First-principles data

RPBE//rev-vdW-DF2 run on the reaction HCOOH* → HCO* + OH* on Ru(0001) precovered with 1.3 (Cp) per nm², 1.59 nm² cell (remark: the clean surface's cell may differ in width) finished: energy of the transition state less that on the clean surface, both relative to the gas = 0.06 eV
PBEsol ΔSCF on r²SCAN+rVV10 geometries run on aminated m-HfO₂(001) with 3.8 bridging NH₂/nm² and 3.8 bridging OH/nm², surface Hf atom (bonded to 5 O and N, and to F of the adsorbate; 1.3 Å below the adsorbate-free surface's top heavy atom) beside reacted NF3 (split into F2N (on N) and F (on Hf)), surface concentration Γ = 0.95 nm⁻² (remark: its lab check passed, but had no case like this; the surface is metastable, as it has a lower form; other products may be lower; less sure for a transition metal in a compound) finished: core-level Hf 4f7/2 binding-energy shift (relative to the substrate's own line) = 0.12 eV
ωB97M-V/C-PCM//B3LYP-D4 run on aqueous Si–Ge oxidation reaction between H₂O₂ and the Si(OH)₃–Ge(GeH₃)₃ molecular cluster model of SiGe, 1 M etchant, +3 explicit H2O, multi-step oxidation (remark: this method missed its lab check) finished: Gibbs energy of the reactant complex relative to the separated reactants (25 °C) = 19.5 kJ/mol, Gibbs energy of the intermediate relative to the separated reactants (adduct, 25 °C) = 85.1 kJ/mol, Gibbs energy of the second transition state relative to the separated reactants (Ge-O forms, Si-Ge breaks, O-O breaks and H transfer, 25 °C) = 85.0 kJ/mol, Gibbs energy of the product complex relative to the separated reactants (25 °C) = -440.3 kJ/mol
r²SCAN molecular dynamics run on H-terminated Si(111) (initially one H per surface Si) with 2.6 H atoms per nm² replaced by I, recoil ejection of SiI from the surface, single trajectory, recoil energy 29.13 eV, whole SiI group kicked along the outward surface normal, 3 Si–Si bonds to the surface, group's Si atom 2.48 Å below the topmost atom, 1.15 nm² cell, 0 K finished: gain in potential energy (at 8.78 fs) = 0.86 eV, gain in potential energy (at 17.82 fs) = 2.70 eV, gain in potential energy (at 27 fs) = 4.39 eV, gain in potential energy (at 36.32 fs) = 5.54 eV, gain in potential energy (at 45.8 fs) = 6.46 eV, gain in potential energy (at 55.47 fs) = 7.40 eV
LAK on r²SCAN geometries run on amorphous gallium zinc oxide with an atomic Ga:Zn ratio of 1:2, Ga atom (with a share of the trapped electrons; neighbours O at 1.84, 1.89 and 1.96 Å; nearest metal Zn at 2.52 Å; 1.59 Å from the defect) at an O vacancy holding one H (charge -1; as H on metal; the missing O was bonded to 1 Ga and 2 Zn; nearest metals Zn at 1.4 Å, Ga at 1.6 Å, Zn at 2.3 Å, Zn at 3.2 Å and Zn at 3.3 Å) (remark: such values missed their lab check; a learned potential made the glass; metals trap two of the electrons, and in HSE06 such forms are almost never as stable as charge +1) finished: quadrupole coupling C_Q of ⁷¹Ga = -23.1 MHz, field-gradient asymmetry η = 0.77
LC-ωPBE-D3(BJ)/SMD//B3LYP-D4 run on aqueous HF₂⁻ attack on the In-O bond joining In(OH)₂(H₂O) and OSn(OH)₃ in a cluster model of an In/Ga/Zn/Sn oxide like IGZO or ITO, 3 additional explicit waters, etchant concentration 1 mol/L, via initial coordination of the entering group to the metal (remark: this method missed its lab check; includes the metal's uptake of water; the metal may hold too few waters; forms with a further bridge, which can be much lower, were left out) finished: Gibbs energy of the reactant complex relative to the separated reactants (25 °C) = -87.7 kJ/mol, Gibbs energy of the first transition state relative to the separated reactants (In-F forms and H transfer, 25 °C) = -68.4 kJ/mol, Gibbs energy of the first intermediate relative to the separated reactants (with the bond whole and a new group other than water on the metal, 25 °C) = -113.6 kJ/mol, Gibbs energy of the second transition state relative to the separated reactants (In-F forms and In-O breaks, 25 °C) = -77.9 kJ/mol, Gibbs energy of the second intermediate relative to the separated reactants (with the bond whole and a new group other than water on the metal, 25 °C) = -138.1 kJ/mol, Gibbs energy of the third transition state relative to the separated reactants (In-O breaks, 25 °C) = -85.3 kJ/mol
rev-vdW-DF2 run on NH₃ on F/Mo(321) at an F precoverage of 10.8 atoms/nm², 1.11 nm² of surface per periodic cell (remark: this method missed its lab check on clean surfaces) finished: adsorption energy (negative if bound) = -0.81 eV, change in adsorption energy from the clean surface (positive if weaker) = 0.37 eV
r2SCAN run on amorphous In-Zn oxide (In:Zn = 1:3), O atom (bonded to 4 Zn; 2.66 Å from the defect) at an O vacancy with one H 2.5 Å away (charge -1; as H on metal; the missing O was bonded to 1 In and 3 Zn; the metals nearest to the vacant site are Zn at 1.5 Å, Zn at 1.7 Å, In at 2.1 Å, Zn at 2.1 Å and Zn at 3.1 Å) (remark: such values missed their lab check; a learned potential made the glass; it may ionize in a larger cell; metals trap two of the electrons, and in HSE06 such forms are almost never as stable as charge +1) finished: quadrupole coupling C_Q of ¹⁷O = -1.26 MHz, field-gradient asymmetry η = 0.82
r²SCAN+rVV10 run on SiF4 adsorbed on bare Pd(111), coverage 0.95 per nm², intact finished: shortest nonbonded distance from adsorbate F to surface Pd = 2.94 Å, largest change in Si-F bond length on adsorption = 0.004 Å
r²SCAN+rVV10 run on tetragonal (P42/nmc) ZrO2 with Sc on 6.25% of the cation sites and H on 3.12% of the anion sites, stress-free, one quasi-random Zr30Sc2O62H2 cell finished: effective coordination number of H = 2.5, mean bond length of H = 2.128 Å
DD-PBE0 on HSE06 geometries run on HfZrO4 (space group Pc), C on O's site next to Ti on Hf's site, polar orthorhombic phase, Hf and Zr in alternate (001) planes, charge +1, spin 1/2, on the O site with 2 Hf and 1 Zr at a mean 2.11 Å, about C1 symmetry, nucleus: Ti with 6 O at 1.96 to 2.33 Å and 1 C at 2.02 Å, part of the defect, 2.02 Å from the atom with the most spin (remark: transition-metal guests' couplings missed their lab check; this charge is never the stable one; the orbital term is left out, and may be large) finished: axial ⁴⁷Ti hyperfine coupling b (A∥ = a + 2b) = 0.39 MHz
PBEsol ΔSCF on r²SCAN+rVV10 geometries run on Ge(100)-(2×1), with one OH and one H on each dimer, and every OH on the same side of the row, Zr atom (in Cl3Zr; bonded to 3 Cl, and to 2 O of the surface) of the adsorbed product of the step O-H* + ZrCl4 → O-ZrCl3* + HCl, coverage 0.78 per nm² (remark: its lab check passed, but had no case like this; its calibration, in a metal, may not carry over; the product may have lower forms; less sure, as electrons probably drifted into a level that the hole pulls down; less sure for a transition metal in a compound) finished: core-level Zr 3d5/2 binding energy (from the vacuum level of the adsorbate-free surface, calibrated to one measured line) = 186.06 eV
HSE06 run on bixbyite yttrium oxide, Ni at the Y position (Ni_Y), charge -1, spin 1, on the Y site with 6 O at a mean 2.28 Å, about S6 symmetry, nucleus: Ni with 6 O at 2.24 Å, part of the defect and with the most spin (remark: transition-metal guests' couplings missed their lab check; much of the isotropic part may be the PAW potential's error; the orbital term is left out, and may be large) finished: principal ⁶¹Ni hyperfine value (smallest in size) = 65.8 MHz, principal ⁶¹Ni hyperfine value (middle in size) = 65.8 MHz, principal ⁶¹Ni hyperfine value (largest in size) = 91.3 MHz, core-polarization part of the isotropic ⁶¹Ni hyperfine coupling = 89.7 MHz
r2SCAN run on amorphous indium gallium zinc oxide with an atomic ratio of In:Ga:Zn = 1:4:1, Zn atom (neighbours O at 2.00, 2.02, 2.04 and 2.17 Å; H at 1.67 Å; nearest metal Ga at 2.89 Å; 1.67 Å from the defect) at interstitial H (charge -1; as H on metal; nearest metals Zn at 1.7 Å, In at 1.8 Å, Ga at 2.8 Å, Ga at 2.9 Å and Ga at 3.4 Å) (remark: such values missed their lab check; a learned potential made the glass; usually not the lowest form at this charge; the sign means little, as η is near 1) finished: quadrupole coupling C_Q of ⁶⁷Zn = 15.3 MHz, field-gradient asymmetry η = 0.97
HSE06 run on HfSiO₄ (hafnium silicate) (space group I4₁/amd, no. 141), P–Y complex (P_Si–Y_Hf), charge -1, spin 1/2, about C1 symmetry, nucleus: O with 1 P at 1.58 Å, 1 Hf at 2.24 Å and 1 Y at 2.32 Å, 1.58 Å from the atom with the most spin (remark: this charge is never the stable one) finished: isotropic ¹⁷O hyperfine coupling a = -8.24 MHz, axial ¹⁷O hyperfine coupling b (A∥ = a + 2b) = -3.29 MHz, quadrupole coupling eQVzz/h of ¹⁷O = -5.64 MHz, field-gradient asymmetry η = 0.33, net spin on the atom (in its Voronoi cell) = 0.017 electrons, net s spin on the atom (in its PAW sphere) = 0.001 electrons
ωB97M-V/SMD//B3LYP-D4 run on third intermediate in the aqueous cleavage of the Si-O bond of Si(OH)3-OH by H3PO4, 4 further explicit waters, etchant at 1 mol/L, associative path; at this point: adduct finished: Si-O Wiberg bond order (bond to the leaving group) = 0.31, intrinsic atomic orbital charge on the central Si = 1.89 e, intrinsic atomic orbital charge on the leaving O = -0.71 e
HSE06 + one-dimensional multiphonon theory run on sapphire (alumina), Mo at the Al position (Mo_Al), spin magnetic moments of 3 and 2 μB in charge states 0 and -1, respectively (remark: the carrier changes its orbital on the way; from an extrapolated curve; such values missed their lab check badly, and real capture can be far faster) finished: direct multiphonon capture cross-section at 300 K (electron capture at charge 0) = 6.9e-17 cm², direct multiphonon capture cross-section at 150 K (electron capture at charge 0) = 9.5e-17 cm², direct multiphonon capture cross-section at 450 K (electron capture at charge 0) = 5.7e-17 cm², direct multiphonon capture coefficient at 300 K (electron capture at charge 0) = 1.3e-09 cm³/s, activation energy of the capture cross-section near 300 K (electron capture at charge 0) = -0.01 eV
HSE06 on r²SCAN geometries run on amorphous indium gallium zinc oxide with an atomic ratio of In:Ga:Zn = 3:1:2, O atom (bonded to 2 In and 2 Zn; to 1 In and 2 Zn without the defect; 3.14 Å from the defect) at an O vacancy holding one H (charge -1; as H on metal; the missing O was bonded to 1 In, 1 Ga and 2 Zn; nearest metals Ga at 2.0 Å, Zn at 2.1 Å, Zn at 2.1 Å, In at 2.5 Å and Ga at 3.3 Å) (remark: such values missed their lab check; a learned potential made the glass; it may ionize in a larger cell; metals trap two of the electrons, and in HSE06 such forms are almost never as stable as charge +1) finished: quadrupole coupling C_Q of ¹⁷O = 2.98 MHz
HSE06 on r²SCAN geometries run on amorphous Ga-Zn oxide (Ga:Zn = 1:1), O atom (bonded to 2 Ga and 1 Zn; to 3 Ga without the defect; 2.01 Å from the defect) at an O vacancy (charge +2; the missing O was bonded to 1 Ga and 3 Zn; nearest metals Ga at 2.1 Å, Zn at 2.7 Å, Zn at 2.8 Å, Zn at 2.9 Å and Ga at 3.2 Å) (remark: such values missed their lab check; a learned potential made the glass; includes a lasting rearrangement of the glass) finished: quadrupole coupling C_Q of ¹⁷O = 6.09 MHz
PBE0-D3(BJ) on r²SCAN+rVV10 geometries run on amorphous CaMgSi2O6, one H2O molecule, at one cell's bottleneck, in a ring of 3 Mg, 2 Si and 5 O atoms, centred 1.52 Å from the nearest atom of the undisturbed glass, closest contact H to O 1.54 Å (remark: not checked against measurements; a learned potential made the glass; bonds of the glass change; for the intact gas, which may also react with the glass; one of the path's saddles is unconfirmed, so the barrier may be too low; a lower path may be missing) finished: barrier to permeation (highest point of the easiest path through the glass, relative to the free gas) = 0.38 eV, barrier to diffusion (highest point of the easiest path through the glass, relative to the lowest site) = 1.71 eV
r²SCAN+rVV10//rev-vdW-DF2 run on sublimation 1/2 Al2(C12H26N2O2)2(Me)2(s) → AlC13H29N2O2(g) (C12H26N2O2 has SMILES CN(C)CCN(CC(C)(C)[O-])CC(C)(C)[O-]), crystal of discrete molecules packed in P21/c, 2 f.u. in the primitive cell (remark: the same calculation in rev-vdW-DF2 missed its lab check on differences between like compounds) finished: static sublimation energy (no vibrations) = 166.8 kJ/mol, sublimation enthalpy at 298 K (estimated as the static energy minus 2RT) = 161.8 kJ/mol
RPBE run on Si substituting for Ni at the coincidence interface of Si-terminated NiSi2(111) with N-terminated TiN(111), single antisite per 0.88 nm², domain-matched 7:12 in surface cells, rotated 10.9°, residual strain of -2.8% and -2.8% in the TiN (remark: the same calculation in r2SCAN missed its lab check; an idealized interface, with no sites tried inside the TiN; the conductor would break within itself first; the fracture surfaces are metastable) finished: Rice-Wang change in the work of separation per antisite atom (negative if embrittling) (antisite atom on the NiSi2 fracture surface) = -1.32 eV
binary-encounter-Bethe (BEB) theory on G0W0 levels//ωB97X-D3(BJ) run on gaseous MeN=CH2, name: N-methylmethanimine (remark: not checked against measurements) finished: electron energy at the peak of the ionization cross section = 77 eV
CCSD(T)//ωB97X-D3(BJ) run on vapor-phase conversion of Mo(C₂H₅)Cl₃ and Zn(C₂H₅)₂ into Mo(C₂H₅)₂Cl₂ and Zn(C₂H₅)Cl by exchange of ligands (remark: not checked against measurements) finished: reaction enthalpy at 298 K = -47.7 kJ/mol
PBEsol ΔSCF on r²SCAN+rVV10 geometries run on amorphous Si₂N₂O surface bearing 1.7 NH₂, 3.4 OH and 3.4 NH nm⁻², Cl atom (bonded to Al; accepting an H bond from N; one of 3 alike) of intact adsorbed AlCl3, surface concentration Γ = 0.85 nm⁻² (remark: its lab check passed, but had no case like this; one small patch, and a learned potential made the glass; the surface is metastable, as it has a lower form; a bond of the surface opens) finished: core-level Cl 2p3/2 binding energy (from the vacuum level of the adsorbate-free surface, calibrated to one measured line) = 203.29 eV
rev-vdW-DF2 run on α-cristobalite SiO₂(101) surface with 4.9 single silanol groups per nm², band of the O-H stretch of hydrogen-bonded OH bonded to La and Si (the higher in wavenumber of 2 such; one mode per cell) at the reacting site before the step La-O-H* + Hf(NMe2)4 → La-O-Hf(NMe2)3* + HNMe2 (earlier: LaCp3 binds at O-H and loses Cp as CpH, then H2O replaces the grafted group's Cp with OH, releasing CpH (twice)), cell covering 1.6 square nanometres (remark: such values missed their lab check in r2SCAN+rVV10; other bonds also changed, which the equation doesn't show) finished: harmonic wavenumber = 3120 cm-1
RPBE//r²SCAN+rVV10 run on fluorinated ZnO(101̄0) in the wurtzite structure, 11.9×10¹⁴ F/cm², ligand transfer F* + Ga(NMe2)3 → NMe2* + GaF(NMe2)2, which hands NMe2 to a top Zn atom (originally bonded to 4 F and 1 O), simulation cell with a 1.34 nm² cross-section parallel to the surface (remark: r2SCAN+rVV10 missed its lab check on barriers; a higher saddle may lie on the way; a more strongly bound state lies off this path; the path was followed in a higher electronic state; the surface is metastable, as it has a lower form) finished: overall barrier (largest rise from any state to a later one, desorption included) = 2.10 eV
r²SCAN+rVV10 run on (100) slab in vacuum with 6 cation layers cleaved from bulk α-PbO₂-type GeO₂ (space group Pbcn), indexed with a = 4.3 Å, b = 5.3 Å, c = 4.8 Å, coverage of 1 H₂O per 25 Å² on each surface (remark: not checked against measurements) finished: mean bond length of OH bound to 2 cations (at the surface) = 1.93 Å, mean Bader charge of OH bound to 2 cations (at the surface) = -0.60 e
r²SCAN+rVV10 run on bare Pt(111), Ni atom (in C3NiO3; bonded to 3 C, and to 3 Pt of the surface) of the adsorbed product of the step Ni(CO)4 → Ni(CO)3* + CO*, coverage 0.94 per nm² (remark: the program warned about the relaxation's electronic state; the product may have lower forms) finished: shortest bond length Ni-C = 1.76 Å, longest bond length Ni-C = 1.92 Å, shortest bond length Ni-Pt (to the surface) = 2.55 Å, longest bond length Ni-Pt (to the surface) = 2.59 Å, height above the adsorbate-free surface's top heavy atom = 2.1 Å
HSE06 on r²SCAN geometries run on amorphous indium gallium zinc oxide with an atomic ratio of In:Ga:Zn = 1:1:4, O atom (bonded to 1 In, 1 Ga and 2 Zn; 3.67 Å from the defect) at interstitial H (charge -1; as a hydroxyl; nearest metals Ga at 2.4 Å, Ga at 2.6 Å, Ga at 2.6 Å, Zn at 2.7 Å and Zn at 2.8 Å) (remark: such values missed their lab check; a learned potential made the glass; it may ionize in a larger cell; metals trap two of the electrons, and in HSE06 such forms are almost never as stable as charge +1; includes a lasting rearrangement of the glass) finished: quadrupole coupling C_Q of ¹⁷O = 1.89 MHz
HSE06 ΔSCF on r²SCAN+rVV10 geometries run on clean (101̄0)-oriented AlN surface, O atom (in C5H2F5O2; bonded to C, and to Al of the surface; accepting an H bond from O) of reacted hexafluoroacetylacetone (enol) (split into C5H2F5O2 (on Al and N) and F (on Al)), surface concentration Γ = 1.08 nm⁻² (remark: not checked against measurements; other products may be lower) finished: core-level O 1s binding-energy shift (relative to O bonded to C in gaseous Hhfac) = -2.11 eV
PBEsol run on Ir(111), with a quarter layer of O in fcc hollows (2×2), band of the skeletal bend at CH bonded to two C and Pt (mixed with the skeletal bend at C bonded to three C and Pt; one mode per cell) at the reacting site after the step Pt(MeCp)Me3 → C9H15Pt* + H* (Pt(MeCp)Me3 dissociates at a C-H bond of the ring's methyl), 1.0 nm² cell (remark: such values missed their lab check in r2SCAN+rVV10; the product may have lower forms) finished: harmonic wavenumber = 516 cm-1